Benchmark for hexagonal La2Co7

Net moment: calculated: r²SCAN 1.076 μB/atom | lab: 0.733 μB (saturation moment per atom)